{"formula": "gaseous SnOF2", "case": "name: difluorooxotin", "xc": "ωB97X-D3(BJ)", "zero-point energy [eV]": 0.166}
{"formula": "clean TiN(100) surface", "case": "MoO2Cl2 adsorbed on a full inhibitor layer of bis(dimethylamino)dimethylsilane (bound by SiMe2(NMe2)2 → SiC4H12N* + C2H6N*; 1.1 per nm²), less one molecule per cell,, surface cell area 1.78 nm²", "xc": "transition-state theory on rev-vdW-DF2//r2SCAN+rVV10", "remark": "not checked against measurements; its electronic state is in doubt; with estimated vibrations", "Arrhenius activation energy of molecular desorption (400 °C) [eV]": 4.34, "log10 of the rate constant of molecular desorption in s⁻¹ (250 °C)": -22.8, "log10 of the rate constant of molecular desorption in s⁻¹ (400 °C)": -13.4, "log10 of the rate constant of molecular desorption in s⁻¹ (550 °C)": -7.5}
{"formula": "polar orthorhombic (Pca21) ZrO2 with Mg on 3.12% of the cation sites and compensating vacancies on 1.56% of the O sites", "case": "(001)-oriented film at -3% epitaxial strain, biaxial, one Zr31MgO63 special quasirandom structure, uniform switching through the Pbcm phase, oxygen ions passing through the cation planes", "xc": "r2SCAN+rVV10", "volume per cation site (at the transition state) [Å³]": 32.55, "calculated band gap (at the transition state) [eV]": 4.08}
{"formula": "HF + SiH(OH)2(SiH3) → SiF(OH)2(SiH3) + H2 (in water)", "case": "1 M undissociated species in pure water, implicit solvent only", "xc": "DLPNO-CCSD(T)/CBS//B3LYP-D4 plus ωB97M-V/SMD solvation", "remark": "checked against only a few measurements; the continuum hydrates HF too weakly", "Gibbs energy of reaction at 25 °C [kJ/mol]": -125.4}
{"formula": "cubic BAs", "sg": "F-43m", "case": "Ni on B's site, charge -1, 2 unpaired electrons, no free-carrier scattering, 1e20 defects/cm³", "xc": "HSE06 (partly with r2SCAN force constants) + T-matrix and Boltzmann transport", "remark": "the same calculation in r2SCAN missed its lab check on dopants that give free carriers; leaves out scattering by the defect's spin or reorientation; from a small supercell, whose images affect the defect strongly; rough, as an atom is too loosely held to be harmonic", "mean phonon-defect scattering rate from the force-constant change alone (1.5 THz) [ns⁻¹]": 38, "mean phonon-defect scattering rate from the force-constant change alone (2 THz) [ns⁻¹]": 33, "mean phonon-defect scattering rate from the force-constant change alone (3 THz) [ns⁻¹]": 30, "mean phonon-defect scattering rate from the force-constant change alone (4 THz) [ns⁻¹]": 58, "mean phonon-defect scattering rate from the force-constant change alone (6 THz) [ns⁻¹]": 73, "mean phonon-defect scattering rate from the force-constant change alone (8 THz) [ns⁻¹]": 65}
{"formula": "clean (0001) facet of Ru", "case": "reaction Hf(NEtMe)4 → C12H31HfN4* + H* (by C-H scission; Hf(NEtMe)4 = tetrakis(ethylmethylamido)hafnium) at a full inhibitor layer of (dimethylamino)trimethylsilane (bound by SiMe3(NMe2) → SiC5H14N* + ½ H2; 1.9 per nm²), less one molecule per cell,, cell footprint 1.57 nm², gas pressure set to 10 Pa", "xc": "transition-state theory on r2SCAN+rVV10", "remark": "not checked against measurements; an unconfirmed saddle; the inhibitors move aside, over an unknown barrier; with estimated vibrations", "Arrhenius activation energy of the reaction from the adsorbed state (250 °C) [eV]": 0.44, "log10 of the prefactor of the reaction from the adsorbed state in s⁻¹ (250 °C)": 13.1, "log10 of the rate constant of the reaction from the adsorbed state in s⁻¹ (250 °C)": 8.8, "log10 of the reverse rate constant in s⁻¹ (250 °C)": 4.5, "log10 of the reaction probability per collision (250 °C)": 0.0}
{"formula": "NO on the clean rutile TiO2(110) surface", "case": "non-dissociative adsorption, θ = 0.87 nm⁻²", "xc": "HSE06-D3//r2SCAN+rVV10", "remark": "not checked against measurements; depends on the slab's thickness", "adsorption energy (negative if bound) [eV]": -0.47}
{"formula": "otherwise Cl-covered Ge(001)-2×1", "case": "reaction SiH4(g) → SiH3* + H* (dissociative adsorption) at the two atoms of one dimer (bare Ge and bare Ge), 2.56 nm² cell", "xc": "r2SCAN+rVV10", "remark": "the adsorbed state is at another site", "zero-point correction to the activation barrier (from the adsorbed state) [eV]": -0.08, "zero-point correction to the adsorption energy before reaction [eV]": 0.06}
{"formula": "amorphous In-Zn oxide (In:Zn = 5:1)", "case": "In atom (bonded to 6 O; to 5 O without the defect; 2.32 Å from the defect) at an O vacancy (charge +2; the missing O was bonded to 4 In; nearest metals In at 2.1 Å, In at 2.2 Å, In at 2.3 Å, In at 2.3 Å and In at 3.4 Å)", "xc": "HSE06 on r2SCAN geometries", "remark": "such values missed their lab check, which had only other elements; a learned potential made the glass; includes a lasting rearrangement of the glass", "quadrupole coupling C_Q of ¹¹⁵In [MHz]": 295}
{"formula": "surface reaction N2H4(ads) + Cl(ads) → NH2NH(ads) + HCl(ads) on N-terminated ε-TaN(10-11)", "xc": "harmonic transition-state theory on RPBE//rev-vdW-DF2", "remark": "probably too high; only an estimate, as no saddle converged; a reactant or product has no intact minimum", "log10 of the forward rate constant in s⁻¹ (200 °C, per site at unit coverages)": -1.7, "log10 of the forward rate constant in s⁻¹ (300 °C, per site at unit coverages)": 1.3, "log10 of the forward rate constant in s⁻¹ (400 °C, per site at unit coverages)": 3.5}
{"formula": "O interstitial defect in amorphous Ga2O3", "case": "averaged over sites, E_F = CBM, ½O2 reference", "xc": "DD-PBE0", "remark": "a learned potential made the glass; not checked against measurements, and a related check on crystals missed", "formation energy (charge 0) [eV]": 1.07, "formation energy (charge -2) [eV]": -3.32}
{"formula": "diamond cubic Si", "sg": "Fd-3m", "case": "Be on Si's site, charge -1, spin 1/2, about C3v symmetry, nucleus: Si with 1 Be at 2.20 Å and 3 Si at 2.35 to 2.37 Å, 3.65 Å from the atom with the most spin, mean of 3 alike", "xc": "r2SCAN on HSE06 geometries", "remark": "probably depends on the cell's size; the isotropic part lacks core polarization", "isotropic ²⁹Si hyperfine coupling a [MHz]": -7.23, "axial ²⁹Si hyperfine coupling b (A∥ = a + 2b) [MHz]": -2.82}
{"formula": "otherwise H-covered 4H-SiC(000-1)", "case": "reaction Cl* → Cl(g) (desorption of a radical) at a surface C atom, next to an H-covered C atom, in-plane cell area 0.98 nm²", "xc": "RPBE//r2SCAN+rVV10", "remark": "not checked against measurements", "desorption energy [eV]": 3.22}
{"formula": "gaseous PMe2(NHtBu)", "case": "name: (tert-butylamino)dimethylphosphine", "xc": "ωB97M-V without VV10//ωB97X-D3(BJ)", "dipole moment [D]": 1.34}
{"formula": "gas-phase dissociative electron attachment e⁻ + SiH2(OtBu) → SiH2⁻ + OtBu", "xc": "r2SCAN-D4//ωB97X-D3(BJ)", "remark": "not checked against measurements", "thermochemical threshold energy at 0 K [eV]": 2.53}
{"formula": "non-crystalline SiO2", "case": "one HCl molecule", "xc": "rev-vdW-DF2 on r2SCAN+rVV10 geometries", "remark": "not checked against measurements; a learned potential made the glass", "solution energy at the lowest site (from the free gas, negative if bound, median over 5 cells) [eV]": -0.38}
{"formula": "Ta(N(CH3)2)4* dissociation to Ta(N(CH3)2)3* + N(CH3)2* on the Si termination of TaSi2(10-12)", "xc": "r2SCAN+rVV10//rev-vdW-DF2", "remark": "the same calculation in rev-vdW-DF2 missed its lab check", "activation barrier from the adsorbed reactant [eV]": 0.59}
{"formula": "gas-phase reaction RhBr → Rh + Br", "xc": "ωB97M-V//PBE0-D3(BJ)", "remark": "not checked against measurements; unsure, as CCSD(T) disagrees; spin-orbit coupling is treated only roughly; spin-contaminated; a ground state's spin is unsure", "bond dissociation enthalpy at 298 K [kJ/mol]": 310.0, "Gibbs energy of reaction at 298 K and 1 bar [kJ/mol]": 282, "Gibbs energy of reaction at 500 K and 1 bar [kJ/mol]": 263, "Gibbs energy of reaction at 700 K and 1 bar [kJ/mol]": 243}
{"formula": "copper interstitial in amorphous La2Si2O7", "case": "net charge 0, mean of per-cell minimum-energy sites", "xc": "r2SCAN+rVV10 on r2SCAN geometries", "remark": "not checked against measurements; a learned potential made the glass; charge or spin leaves the guest in some cells", "solution energy (against bulk Cu) [eV]": 2.28, "solution energy (against a free Cu atom) [eV]": -1.86}
{"formula": "5-atom Cu cluster on bare hexagonal La2O3(0001)", "case": "not reacted with the substrate", "xc": "PBEsol", "remark": "the same calculation in r2SCAN+rVV10 missed its lab check", "energy of the heaped or upright form less the flat-lying form [eV]": 0.05}
{"formula": "amorphous InGaZnO4 quenched at 3 K/ps", "case": "O atom (neighbours Ga at 1.80 Å (which has 4 O), Zn at 1.93 Å (4 O), In at 2.21 Å (6 O)), defect-free quenched model 2 in its rearranged, lower-energy state, convolved with a 1 eV broadening function, energy axis calibrated on the observed ZnO peak", "xc": "LAK with a full core hole on r2SCAN geometries", "remark": "such values missed their lab check; a learned potential made the glass", "onset of the O K-edge absorption (where the cross-section reaches 0.25 Mb) [eV]": 531.97, "centroid of the O K-edge absorption (over 528 to 548 eV) [eV]": 538.69, "peak energy of the O K-edge absorption (1st of 3 peaks) [eV]": 533.8, "peak energy of the O K-edge absorption (2nd of 3 peaks) [eV]": 537.5, "peak energy of the O K-edge absorption (3rd of 3 peaks) [eV]": 546.5}
{"formula": "the first transition state in the aqueous oxidation of the Si-H bond of SiH-H on an edge of a ten-atom cage cut from silicon and capped with H, as on a (100) face (a cluster model of silicon) by H2O2", "case": "3 further explicit waters, etchant at 1 mol/L, multistep oxidation; at this point: Si-O forms and 2 H transfers", "xc": "ωB97M-V/SMD//B3LYP-D4", "Si-H Wiberg bond order (bond to the leaving group)": 0.88, "intrinsic atomic orbital charge on the central Si [e]": 0.47, "intrinsic atomic orbital charge on the leaving H [e]": -0.16, "Si-O Wiberg bond order (forming bond)": 0.30}
{"formula": "aqueous [VO3F]²⁻", "case": "tetrahedral, singlet", "xc": "B3LYP-D4/C-PCM with no outer waters", "bond length from V to F [Å]": 1.844, "bond length from V to oxo [Å]": 1.671}
{"formula": "layer of atomic O on the Al-terminated θ-CuAl2(001) surface", "case": "O coverage of 5.5 atoms/nm²", "xc": "r2SCAN+rVV10 on rescaled rev-vdW-DF2 geometries", "remark": "the same calculation in rev-vdW-DF2 missed its lab check on pure metals", "mean adsorption energy per O atom (O taken from gaseous H2O minus H2, negative if exothermic) [eV]": -2.51}